| formula | system | method | remark | result |
|---|---|---|---|---|
| reaction Al(Cp)* → Al* + (Cp)* on Al-terminated RuAl(100) | - | optB88-vdW//rev-vdW-DF2 | this method puts whole depositions too far uphill | reaction energy with each species adsorbed separately -0.34 eV |
| bond-breaking step CHCHC* → CCHC* + hydrogen adatom on rhodium (111) with a preadsorbed CH$_{3}$C density of 4.0 nm⁻² | slab area 1.01 × 10⁻¹⁴ cm² per cell | RPBE//rev-vdW-DF2 | not checked against measurements | reaction energy with each species adsorbed separately 0.13 eV |
| dissociation of adsorbed CH$_{3}$N(CH$_{2}$)CH$_{2}$O into adsorbed CH$_{3}$N(CH$_{2}$)CH$_{2}$ and O on Cu(111) | - | RPBE//rev-vdW-DF2 | not checked against measurements | reaction energy with each species adsorbed separately 0.61 eV |
| amorphous-phase La$_{2}$Si$_{2}$O$_{7}$ | reaction La-O + H2O → La-OH + H-O of one molecule with one La-O bond, lowest value found among bonds of this type | r²SCAN on r²SCAN+rVV10 geometries | the same calculation in r2SCAN+rVV10 missed its lab check on reaction energies; a learned potential made the glass; the search is unsure in glasses with a metal; the attacked bond doesn't fully break | net reaction energy E$_{rxn}$ (reference: molecule in vacuum and empty glass matrix, negative values favorable) -1.67 eV |
| hydrogenated amorphous silicon carbonitride (SiCN:H) with 39% H (modelled as Si36N22C28H54) | reaction Si-C + H2 → Si-H + H-C of one molecule with one Si-C bond, lowest found in a search over such bonds | PBE0-D3(BJ) on r²SCAN+rVV10 geometries | the same calculation in r2SCAN+rVV10 missed its lab check on reaction energies; the glass is a bond-switching model | net reaction energy E$_{rxn}$ (reference: molecule in vacuum and empty glass matrix, negative values favorable) -1.18 eV |
| 2×1-reconstructed Si(100) with both atoms of each dimer terminated by one H apiece | reaction Si-H* + SiMe3(NMe2) → Si-NMe2* + SiHMe3 (SiMe3(NMe2) = (dimethylamino)trimethylsilane), 1.18 nm² of surface per supercell | r²SCAN+rVV10 | not checked against measurements | final-state energy with products adsorbed, relative to reactants at infinite separation -0.27 eV; overall reaction energy, separated reactants to separated products -0.03 eV; by-product desorption energy 0.25 eV |
| *AlHBr → *AlH + *Br on Al$_{3}$Ta(110) (Al-terminated) | - | RPBE//rev-vdW-DF2 | this method puts whole depositions too far uphill | reaction energy with each species adsorbed separately 0.43 eV |
| scission of surface-bound Mo(CH$_{2}$CHCH$_{2}$)$_{2}$ into surface-bound Mo(CH$_{2}$CHCH$_{2}$) and CH$_{2}$CHCH$_{2}$ on Mo(110) | - | r²SCAN+rVV10//rev-vdW-DF2 | this method puts whole depositions too far uphill | reaction energy with each species adsorbed separately 0.34 eV |
| transfer of one H atom from adsorbed Cp to the Si-terminated NbSi$_{2}$(10$\bar{1}$2) surface to leave adsorbed cyclo[CCHCHCHCH] | - | rev-vdW-DF2 | not checked against measurements; the surface itself rearranges | reaction energy with each species adsorbed separately -0.51 eV |
| amorphous-phase ZrO$_{2}$ | reaction Zr-O + H2 → Zr-H + H-O of one molecule with one Zr-O bond, arithmetic mean across 3 typical bonds | rev-vdW-DF2 on r²SCAN+rVV10 geometries | the same calculation in r2SCAN+rVV10 missed its lab check on reaction energies; a learned potential made the glass; the search is unsure in glasses with a metal; at some sites the attacked bond doesn't fully break | net reaction energy E$_{rxn}$ (reference: molecule in vacuum and empty glass matrix, negative values favorable) 1.51 eV |
| *AlHBr$_{2}$ → *AlHBr + *Br on Al$_{3}$Ti(110) (Al-terminated) | - | optB88-vdW//rev-vdW-DF2 | this method puts whole depositions too far uphill | reaction energy with each species adsorbed separately 0.28 eV |
| the reaction SiCl* → Cl* + Si* on Si-terminated NiSi2(111) | - | r²SCAN+rVV10//rev-vdW-DF2 | not checked against measurements | reaction energy with each species adsorbed separately -0.58 eV |
| amorphous HfO2 with 6.7 OH per nm², carrying the product of Ru(dmbd)(CO)3 → Ru(dmbd)(CO)2* + CO | reaction Ru(dmbd)(CO)2* + H2 → RuH(CO)2(dmbd·H)* (and then RuC8H12O2 leaves to the gas), 1.19 nm² cell | rev-vdW-DF2//r²SCAN+rVV10 | not checked against measurements; one patch of a glass that a learned potential made; the precursor's own reaction is doubtful | E(adsorbed products) − E(separated reactants), with the surface annealed -0.45 eV; reaction energy from the separated reactants to the separated products, with the surface annealed 0.30 eV; by-product desorption energy 0.74 eV |
| AlH$_{2}$Cl* → AlHCl* + H* on Al/Co-terminated CoAl(110) | - | r²SCAN+rVV10//rev-vdW-DF2 | this method puts whole depositions too far uphill; the slab's lower magnetic state isn't used | reaction energy with each species adsorbed separately -0.18 eV |
| amorphous SiO$_{2}$ with a methylated surface, used as a model of SiOCH, having 2.8 Si-CH$_{3}$ and 1.4 OH per square nanometer | reaction O-H* + SiH3(NSi2H6) → O-SiH3* + disilazane, 1.45 nm² of surface per supercell | HSE06-D3(BJ)//r²SCAN+rVV10 | not checked against measurements; one patch of a glass that a learned potential made; the slab may have a lower form | final-state energy with products adsorbed, relative to reactants at infinite separation -1.11 eV; overall reaction energy, separated reactants to separated products -0.60 eV; by-product desorption energy 0.51 eV |
| bare (0001) face of ruthenium | reaction Hf(NO3)4 → HfN4O12* (with its ring open) at a full inhibitor layer of acetic acid (bound by AcOH → C2H3O2* + ½ H2; 7.6 per nm²), less one molecule per cell,, 1.57 nm² of surface per supercell | r²SCAN+rVV10 | not checked against measurements | final-state energy with products adsorbed, relative to reactants at infinite separation -2.40 eV |
| conversion of surface-bound CH$_{3}$CH$_{2}$OH and N(CH$_{3}$)$_{2}$ into surface-bound HN(CH$_{3}$)$_{2}$ and CH$_{3}$CH$_{2}$O on W(110) | - | rev-vdW-DF2 | not checked against measurements | reaction energy with each species adsorbed separately -0.79 eV |
| reaction Ti(N(CH3)2)2* → Ti(N(CH3)2)* + N(CH3)2* on Si-terminated C54-TiSi2(111) | - | optB88-vdW//rev-vdW-DF2 | this method puts whole depositions too far uphill | reaction energy with each species adsorbed separately 0.01 eV |
| the reaction SiI3N(C(CH3)(NCH(CH3)2))(CH(CH3)2)* → iPr-amd* + SiI3* on Si-terminated CoSi2(111) | iPr-amd: N,N'-diisopropylacetamidinate | RPBE//rev-vdW-DF2 | not checked against measurements; a lower, chelated state may have been missed | reaction energy with each species adsorbed separately -0.96 eV |
| Rh(C$_{2}$H$_{4}$)$_{2}$* → Rh(C$_{2}$H$_{4}$)* + C$_{2}$H$_{4}$* step on Si-terminated RhSi(011), MnP prototype, with b < a < c | - | r²SCAN+rVV10//rev-vdW-DF2 | this method puts whole depositions too far uphill | reaction energy with each species adsorbed separately 0.05 eV |
| splitting of surface-bound O$_{3}$ into surface-bound O$_{2}$ and one oxygen adatom on iridium (111) precovered with methylcyclopentadienyl at an areal density of 1.2 nm⁻² | slab area 1.61 × 10⁻¹⁴ cm² per cell | optB88-vdW//rev-vdW-DF2 | not checked against measurements; an adsorbed state may be short-lived; it may split as it lands | reaction energy with each species adsorbed separately -2.13 eV |
| otherwise clean silicon (001) surface with 2×1 periodicity and a single carbon atom immediately below the reaction site | reaction H* + H* → H2(g) (recombinative desorption) at the two atoms of one dimer (Si-H and Si-H), slab model with a 2.36 nm² lateral cell | rev-vdW-DF2//r²SCAN+rVV10 | not checked against measurements | overall reaction energy, products separated 1.99 eV; reaction energy to the adsorbed products, before desorption 1.92 eV; product desorption energy 0.07 eV |
| the reaction N2H4* → 2 NH2* on Hf/N-terminated HfN(100) | - | r²SCAN+rVV10//rev-vdW-DF2 | not checked against measurements; the program warned about an electronic state | reaction energy with each species adsorbed separately -3.13 eV |
| dissociation step Mo(H$_{2}$O)(NH)(ad) → Mo(NH)(ad) + H$_{2}$O(ad) on β-Mo$_{2}$N(001) with mixed Mo/N termination | - | RPBE//rev-vdW-DF2 | this method puts whole depositions too far uphill; the program warned about an electronic state | reaction energy with each species adsorbed separately 0.29 eV |